First-principles data

hybrid DFT (HSE06) predicts that Fe7Pt in Im-3m has an E_f of -0.2 eV/atom. DFT (r2SCAN) predicts that NbVO5 in Ama2 has a lowest ω_opt(Γ) (< 0 if imaginary) of -40.07 cm-1, an average electronic part of the relative permittivity of 3.394 and a directionally averaged long-wavelength refractive index of 1.842. DFT (r2SCAN) predicts that GaAlP2 in R3m (+1.5% biaxial strain in the (0001) plane) has an ε_zz (z normal to the (0001) plane) of -0.671 %. DFT (r2SCAN) gives Zn2SnSe4 in I-4 (remark: doubtful) an average electronic part of the relative permittivity of 7.131 and a directionally averaged long-wavelength refractive index of 2.670. DFT (r2SCAN) gives La3SeS2 in P-3m1 a phonon contribution to the basal-plane electrical resistivity at 300 K of 25.71 μΩ cm, a c-axis ρ_e-ph at 300 K of 24.57 μΩ cm, a λ of 0.427 and an electron mean free path at 300 K of 5.932 nm. DFT (LDA) predicts that ZrS2 in P63mc (on the lattice of VS2) has a DOS near E_F (about ±0.2 eV) of 0.308 states/eV per atom. DFT-PBEsol gives Rb4IBr3F4 in Amm2 an electron band mass of 0.96 m0. DFT (r2SCAN) gives TeSeO6 in R-3 (+1.2% uniaxial strain along [0001]) a mean ε_trans of -0.453 %. r2SCAN+rVV10 gives FeC2N2SeS in Cm (remark: not the ground state; without LO-TO splitting) a top zone-centre optical mode of 2155 cm-1. DFT-PBEsol predicts that TiIrCoAl in F-43m has an E_f of -0.8 eV/atom. r2SCAN+D4 gives H3BOF4 in P-1 (at 1.5 GPa) a calculated bandgap of 9.0 eV. hybrid DFT (HSE06) gives Mg2CoSn in P63/mmc (+1% uniaxial strain along [11-20]) a lowest ω_opt(Γ) (< 0 if imaginary) of 84.01 cm-1. r2SCAN+SOC predicts that BaAuGe3 in I4mm has a DOS near E_F (about ±0.2 eV) of 0.232 states/eV per atom. DFT-PBEsol predicts that V2GeN in P63/mmc has a lowest ω_opt(Γ) (< 0 if imaginary) of 106.8 cm-1. DFT-PBEsol predicts that Mg2Ag4Si2Se5S3 in P1 (remark: doubtful) has an average electronic part of the relative permittivity of 6.870 and a directionally averaged long-wavelength refractive index of 2.621. DFT (LDA) gives Sc2LaCu in P4mm (remark: doubtful) an atomic volume of 22 A^3/atom.